{"compound": "amorphous phase of InGaZnO4 (3 K/ps quench)", "system": "Ga atom (bonded to 4 O; 3.79 Å from the defect) at an O vacancy with one H 3.6 Å away (charge -1; as H on metal; the missing O was bonded to 2 In and 1 Zn; the metals nearest to the vacant site are Zn at 1.4 Å, Ga at 1.5 Å, In at 2.4 Å, Zn at 2.9 Å and Zn at 3.5 Å)", "method": "r2SCAN", "remark": "such values missed their lab check; a learned potential made the glass; metals trap two of the electrons, and in HSE06 such forms are almost never as stable as charge +1", "⁷¹Ga quadrupolar coupling constant C_Q [MHz]": 12.5, "electric field gradient asymmetry parameter": 0.17}
{"compound": "a-InGaO (In:Ga = 1:2)", "system": "Ga atom (bonded to 4 O; 1.98 Å from the defect) at an O vacancy (charge +2; the missing O was bonded to 3 Ga; nearest metals Ga at 2.0 Å, Ga at 2.1 Å, Ga at 2.2 Å, In at 3.2 Å and Ga at 3.7 Å)", "method": "r2SCAN", "remark": "such values missed their lab check; a learned potential made the glass; includes a lasting rearrangement of the glass", "⁷¹Ga quadrupolar coupling constant C_Q [MHz]": 33.3, "electric field gradient asymmetry parameter": 0.84}
{"compound": "a-InGaZnO (In:Ga:Zn = 1:2:1)", "system": "Ga atom (bonded to 4 O at 1.81 to 1.86 Å), defect-free quenched configuration #5", "method": "r2SCAN with semicore states", "remark": "such values missed their lab check; a learned potential made the glass", "⁷¹Ga quadrupolar coupling constant C_Q [MHz]": -11.6}
{"compound": "a-InGaZnO (In:Ga:Zn = 1:4:1)", "system": "Ga atom (bonded to 4 O; 2.26 Å from the defect) at an O vacancy (charge +2; the missing O was bonded to 3 Ga; nearest metals Ga at 2.3 Å, Ga at 2.3 Å, Ga at 2.9 Å, Zn at 3.0 Å and Ga at 3.0 Å)", "method": "HSE06 on r2SCAN geometries", "remark": "such values missed their lab check; a learned potential made the glass; includes a lasting rearrangement of the glass", "⁷¹Ga quadrupolar coupling constant C_Q [MHz]": 23.5}
{"compound": "a-InGaZnO (In:Ga:Zn = 1:3:2)", "system": "Ga atom (bonded to 4 O; to 5 O without the defect; 2.31 Å from the defect) at an O vacancy (charge +2; the missing O was bonded to 3 Ga and 1 Zn; nearest metals Ga at 2.1 Å, Ga at 2.3 Å, Ga at 2.3 Å, Zn at 2.4 Å and Ga at 3.0 Å)", "method": "r2SCAN", "remark": "such values missed their lab check; a learned potential made the glass", "⁷¹Ga quadrupolar coupling constant C_Q [MHz]": 14.4, "electric field gradient asymmetry parameter": 0.64}
{"compound": "a-GaZnO (Ga:Zn = 2:1)", "system": "Ga atom (bonded to 4 O; 3.79 Å from the defect) at an O vacancy (charge +2; the missing O was bonded to 2 Ga and 1 Zn; nearest metals Zn at 2.2 Å, Ga at 2.7 Å, Ga at 3.3 Å, Ga at 3.5 Å and Zn at 3.5 Å)", "method": "LAK on r2SCAN geometries", "remark": "such values missed their lab check; a learned potential made the glass", "⁷¹Ga quadrupolar coupling constant C_Q [MHz]": 22.2}
{"compound": "a-InGaZnO (In:Ga:Zn = 2:3:1)", "system": "Ga atom (with a share of the trapped electrons; neighbours O at 1.91, 1.93 and 1.98 Å; nearest metal Zn at 2.46 Å; 1.99 Å from the defect) at an O vacancy holding one H (charge -1; as H on metal; the missing O was bonded to 1 In, 2 Ga and 1 Zn; nearest metals Zn at 1.6 Å, Ga at 2.0 Å, Ga at 2.1 Å, In at 2.5 Å and Ga at 2.9 Å)", "method": "r2SCAN", "remark": "such values missed their lab check; a learned potential made the glass; it may ionize in a larger cell; metals trap two of the electrons, and in HSE06 such forms are almost never as stable as charge +1", "⁷¹Ga quadrupolar coupling constant C_Q [MHz]": -26.7, "electric field gradient asymmetry parameter": 0.39}
{"compound": "a-InGaO (In:Ga = 1:5)", "system": "Ga atom (bonded to 5 O; 3.73 Å from the defect) at an O vacancy holding one H (charge -1; as H on metal; the missing O was bonded to 3 Ga; nearest metals Ga at 1.8 Å, Ga at 1.8 Å, Ga at 2.0 Å, Ga at 3.3 Å and Ga at 3.6 Å)", "method": "r2SCAN", "remark": "such values missed their lab check; a learned potential made the glass; metals trap two of the electrons, and in HSE06 such forms are almost never as stable as charge +1", "⁷¹Ga quadrupolar coupling constant C_Q [MHz]": 16.8, "electric field gradient asymmetry parameter": 0.18}
{"compound": "a-InGaO (In:Ga = 1:1)", "system": "Ga atom (bonded to 4 O; 1.79 Å from the defect) at an O vacancy (charge +2; the missing O was bonded to 1 In and 2 Ga; nearest metals Ga at 1.7 Å, Ga at 1.8 Å, In at 2.1 Å, Ga at 2.9 Å and Ga at 3.2 Å)", "method": "r2SCAN", "remark": "such values missed their lab check; a learned potential made the glass; includes a lasting rearrangement of the glass", "⁷¹Ga quadrupolar coupling constant C_Q [MHz]": -12.3, "electric field gradient asymmetry parameter": 0.72}
{"compound": "a-GaZnO (Ga:Zn = 1:1)", "system": "Ga atom (bonded to 4 O; 3.52 Å from the defect) at an O vacancy holding two H (charge 0; as two H on metals; the missing O was bonded to 2 Ga and 1 Zn; nearest metals Ga at 1.8 Å, Zn at 2.0 Å, Zn at 3.0 Å, Zn at 3.1 Å and Ga at 3.2 Å)", "method": "r2SCAN", "remark": "such values missed their lab check; a learned potential made the glass; includes a lasting rearrangement of the glass; the sign means little, as η is near 1", "⁷¹Ga quadrupolar coupling constant C_Q [MHz]": 11.9, "electric field gradient asymmetry parameter": 0.95}
{"compound": "a-GaZnO (Ga:Zn = 5:1)", "system": "Ga atom (bonded to 4 O; 2.29 Å from the defect) at interstitial H (charge -1; as H on metal; nearest metals Ga at 1.6 Å, Ga at 2.3 Å, Ga at 2.6 Å, Ga at 3.0 Å and Ga at 3.2 Å)", "method": "LAK on r2SCAN geometries", "remark": "such values missed their lab check; a learned potential made the glass; usually not the lowest form at this charge", "⁷¹Ga quadrupolar coupling constant C_Q [MHz]": -13.0}
{"compound": "a-InGaZnO (In:Ga:Zn = 1:1:2)", "system": "Ga atom (bonded to 4 O; 2.43 Å from the defect) at interstitial H (charge -1; as H on metal; nearest metals Ga at 1.7 Å, Zn at 1.8 Å, Zn at 2.3 Å, Ga at 2.4 Å and Ga at 3.5 Å)", "method": "HSE06 on r2SCAN geometries", "remark": "such values missed their lab check; a learned potential made the glass; usually not the lowest form at this charge", "⁷¹Ga quadrupolar coupling constant C_Q [MHz]": 17.1}
{"compound": "a-GaZnO (Ga:Zn = 1:5)", "system": "Ga atom (neighbours O at 1.81, 1.86, 1.91, 2.07 and 2.15 Å; nearest metal Ga at 2.79 Å; 2.67 Å from the defect) at interstitial H (charge +1; as a hydroxyl; nearest metals Zn at 2.5 Å, Zn at 2.5 Å, Ga at 2.7 Å, Zn at 2.9 Å and Zn at 3.3 Å)", "method": "r2SCAN", "remark": "such values missed their lab check; a learned potential made the glass", "⁷¹Ga quadrupolar coupling constant C_Q [MHz]": 23.3, "electric field gradient asymmetry parameter": 0.30}
{"compound": "amorphous Ga2O3 (a-Ga2O3)", "system": "Ga atom (bonded to 5 O at 1.87 to 2.09 Å), defect-free quenched configuration #5", "method": "r2SCAN with semicore states", "remark": "such values missed their lab check; a learned potential made the glass", "⁷¹Ga quadrupolar coupling constant C_Q [MHz]": -15.2}
{"compound": "amorphous In-Ga-Zn oxide (In:Ga:Zn = 1:1:4)", "system": "Ga atom (bonded to 4 O; 3.11 Å from the defect) at an O vacancy with one H 3.0 Å away (charge -1; as H on metal; the missing O was bonded to 1 In and 2 Zn; the metals nearest to the vacant site are In at 1.5 Å, Zn at 1.7 Å, Zn at 2.6 Å, Ga at 3.1 Å and Zn at 3.1 Å)", "method": "HSE06 on r2SCAN geometries", "remark": "such values missed their lab check; a learned potential made the glass; metals trap two of the electrons, and in HSE06 such forms are almost never as stable as charge +1", "⁷¹Ga quadrupolar coupling constant C_Q [MHz]": 23.0}
{"compound": "a-InGaO (In:Ga = 2:1)", "system": "Ga atom (bonded to 4 O; 1.99 Å from the defect) at an O vacancy (charge 0; the missing O was bonded to 2 In and 1 Ga; nearest metals In at 1.7 Å, In at 1.9 Å, Ga at 2.0 Å, In at 3.6 Å and In at 3.8 Å)", "method": "r2SCAN", "remark": "such values missed their lab check; a learned potential made the glass", "⁷¹Ga quadrupolar coupling constant C_Q [MHz]": 22.7, "electric field gradient asymmetry parameter": 0.57}
{"compound": "a-InGaZnO (In:Ga:Zn = 1:3:6)", "system": "Ga atom (neighbours O at 1.82, 1.83 and 1.90 Å; H at 1.70 Å; nearest metal Zn at 3.08 Å; 1.7 Å from the defect) at an O vacancy holding one H (charge +1; as H on metal; the missing O was bonded to 1 Ga and 2 Zn; nearest metals Zn at 1.8 Å, Ga at 1.8 Å, Ga at 2.8 Å, Zn at 2.9 Å and Zn at 3.4 Å)", "method": "r2SCAN", "remark": "such values missed their lab check; a learned potential made the glass", "⁷¹Ga quadrupolar coupling constant C_Q [MHz]": -18.1, "electric field gradient asymmetry parameter": 0.81}
{"compound": "a-InGaZnO (In:Ga:Zn = 4:1:1)", "system": "Ga atom (bonded to 4 O; to 5 O without the defect; 3.75 Å from the defect) at interstitial H (charge -1; as H on metal; nearest metals In at 1.8 Å, In at 2.1 Å, Zn at 3.0 Å, In at 3.1 Å and In at 3.4 Å)", "method": "r2SCAN", "remark": "such values missed their lab check; a learned potential made the glass; usually not the lowest form at this charge", "⁷¹Ga quadrupolar coupling constant C_Q [MHz]": 22.2, "electric field gradient asymmetry parameter": 0.30}
{"compound": "a-InGaZnO (In:Ga:Zn = 5:1:6)", "system": "Ga atom (bonded to 4 O; 2.92 Å from the defect) at interstitial H (charge -1; as a hydroxyl; nearest metals Zn at 2.6 Å, In at 2.7 Å, Ga at 2.8 Å, In at 2.9 Å and In at 2.9 Å)", "method": "LAK on r2SCAN geometries", "remark": "such values missed their lab check; a learned potential made the glass; it may ionize in a larger cell; metals trap two of the electrons, and in HSE06 such forms are almost never as stable as charge +1", "⁷¹Ga quadrupolar coupling constant C_Q [MHz]": -16.0}
{"compound": "a-GaZnO (Ga:Zn = 1:2)", "system": "Ga atom (bonded to 4 O; 3.52 Å from the defect) at an O vacancy (charge +2; the missing O was bonded to 1 Ga and 3 Zn; nearest metals Zn at 2.3 Å, Zn at 2.4 Å, Zn at 2.7 Å, Ga at 3.0 Å and Ga at 3.5 Å)", "method": "r2SCAN", "remark": "such values missed their lab check; a learned potential made the glass", "⁷¹Ga quadrupolar coupling constant C_Q [MHz]": 18.2, "electric field gradient asymmetry parameter": 0.26}